Computed values

## V2WO8 (space group No. 8)
hybrid DFT (HSE06) results
calculated lowest direct bandgap: 2.95 eV

## ThB2N (space group R-3m)
DFT (PBEsol) results
V/N: 11.7 Å^3/atom

## ZrNbN (space group No. 129), spin-orbit: if heavy
isotropic Eliashberg theory in r²SCAN results
isotropic Eliashberg Tc: 7.9 K

## GdSiBO5 (space group No. 14)
DFT (r2SCAN) results
E_f: -3.20 eV atom⁻¹

## CaO (space group No. 194)
hybrid DFT (HSE06) results
calculated bandgap energy: 5.43 eV
measured: CaO (Fm-3m): band gap 6.9 eV (direct, optical)

## Li2GaNb3O10 (space group No. 119)
DFT (PBEsol) results
ρ: 4.42 g/cm^3
formation energy ΔEcp relative to the most competing phases: 162 meV atom⁻¹
density of states at the Fermi level: 0.07 per eV per atom

## CuHfO3 (space group P21/c)
r²SCAN+U results
E_f: -2.54 eV atom⁻¹

## Nb2IrAl3 (space group No. 194)
DFT (PBEsol) results
magnetic moment: 0.00 μ_B/atom

## LaSc2CrTe6 (space group No. 36)
hybrid DFT (HSE06) results
calculated bandgap energy: 1.01 eV

## Pd2TiO6 (space group No. 58)
r²SCAN+U results
V/N: 10.6 Å^3/atom

## AuGaO2 (space group No. 194), temperature: 300, mass of: Au, mass: 63.5
Boltzmann equation in the hybrid HSE06, with Au's mass set to 63.5 results
κC/(κP + κC) at room temperature (phonon BTE, HSE06, mass substitution on one element): 1.00 %
relative contribution of four-phonon processes to the scattering of heat-carrying modes at room temperature, from the HSE06 Boltzmann transport equation with the atomic mass of one element modified: 8.5 %
phonon mean free path at 50% cumulative lattice thermal conductivity at room temperature (BTE, HSE06, one element's mass changed): 65.9 nm
lattice thermal conductivity along the a axis at room temperature from the Boltzmann transport equation using HSE06, with the mass of one element altered: 21.94 W/mK
b-axis lattice thermal conductivity κ_lat at room temperature with mass substitution on one element (HSE06, phonon BTE): 21.94 W/mK
κph parallel to c at room temperature from the Peierls–Boltzmann equation at the HSE06 level, with one element assigned a different mass: 32.33 W/mK

## CsHgSb (space group No. 12)
r²SCAN+rVV10 results
magnetic moment: 0.00 μ_B/atom

## TlLaS2 (space group No. 166)
a fit to the RPA's screening (on r²SCAN's bands) results
range-separation parameter: 1.23 Å⁻¹

## AlCrO3 (space group R3c)
r²SCAN+U results
remark: the crystal is unstable
exothermicity of the reaction with ice: 0.48 eV per molecule

## ordered Cs2.5Rb0.5InBiAs(20-3) surface (space group No. 12)
r²SCAN+rVV10 results
E_surf: 0.29 J m-2

## ScGaTi2Sn2Nb2O16 (space group No. 3)
hybrid DFT (HSE06) results
calculated bandgap energy: 3.86 eV

## GaVO4 (space group Pa-3)
DFT (r2SCAN) results
magnetic moment: 0.00 μ_B/atom

## ZnIn2Se3 (space group R3m)
DFT (r2SCAN) results
V/N: 28.2 Å^3/atom

## HgPdPt2S4 (space group No. 131)
DFT (r2SCAN) results
magnetic moment: 0.00 μ_B/atom

## ordered TaW0.5Mo1.5 (space group No. 164)
the Boltzmann equation for a metal (r²SCAN, scaled by Ziman's formula, with PBEsol's spin-orbit correction) results
Ziman resistivity ρe-ph at T = 77 K (r²SCAN plus SOC correction, if any): 0.57 micro-ohm cm

## LaNb7O19 (space group No. 150)
hybrid DFT (HSE06) results
E_f: -2.86 eV atom⁻¹

## Li3Ag3PbBr8 (space group No. 160)
r²SCAN+rVV10 results
magnetic moment: 0.00 μ_B/atom

## CsInSb4 (space group No. 43)
hybrid DFT (HSE06) results
calculated lowest direct bandgap: 0.78 eV

## Cs2(NO3)(N3) (space group P-421m)
r²SCAN+rVV10 results
V/N: 18.7 Å^3/atom

## Cs5SnBi2P (space group No. 62)
r²SCAN+rVV10 results
lattice thermal conductivity along the a axis at room temperature from the Boltzmann transport equation with r2SCAN: 0.20 W/mK
κph(300 K) parallel to b from the Peierls–Boltzmann equation at the r²SCAN level: 0.23 W/mK
c-axis phonon thermal conductivity κph at room temperature (Boltzmann transport equation, r²SCAN meta-GGA): 0.16 W/mK
Λ50 at room temperature (phonon BTE, r2SCAN): 4.6 nm
average lattice thermal conductivity κL at room temperature without isotope scattering (Boltzmann transport equation, r2SCAN): 0.20 W/mK
four-phonon contribution to the total scattering rate of heat-carrying phonons at room temperature (BTE, r2SCAN): 20.4 %

## SrGeN2 (space group P21/c)
DFT (r2SCAN) results
V/N: 15.2 Å^3/atom

## Mn2HF3 (space group C2/m)
r²SCAN+U results
K0: 83 GPa

## AgPb2Cu2V3O12 (space group No. 88)
r²SCAN+U results
K0: 98 GPa

## MnAlF6 (space group No. 2), temperature: 300
Boltzmann equation in PET-OMat, on a structure that the potential relaxed and DFT didn't results
mean LTC at room temperature (phonon Boltzmann equation, machine-learned force field): 6.18 W/mK
largest eigenvalue of the κl tensor at room temperature (MLIP + BTE): 8.07 W/mK
lattice contribution to the thermal conductivity at room temperature, minimized over direction (Boltzmann equation, ML interatomic potential): 4.32 W/mK
highest-to-lowest directional ratio of lattice thermal conductivity κl at room temperature obtained by solving the BTE with a machine learning potential (MLP): 1.87
isotropic average of κl at room temperature in the absence of isotopic disorder (MLFF-based Boltzmann transport calculation): 6.18 W/mK
mean frequency-normalised phonon linewidth at room temperature from MLIP-based Boltzmann transport: 2.49 %

## CsBaSr2 (space group Fm-3m)
r²SCAN+rVV10, from the Fermi surface results
mean plasma energy ħω_p: 1.60 eV

## Li2ScZr4Se8 (space group No. 12)
r²SCAN, for the best-conducting or the mean polarisation results
remark: above a zero of ε1 at 1.81 eV that is too damped to count
lowest plasmon excitation energy (polarization-averaged or polarized along the best-conducting direction): 18.71 eV

## AgSn2As3 (space group No. 9)
r²SCAN+rVV10 results
ρ: 5.77 g/cm^3
formation energy ΔEcp relative to the most competing phases: 39 meV atom⁻¹
cohesive energy: 3.24 eV atom⁻¹
density of states at the Fermi level: 0.02 per eV per atom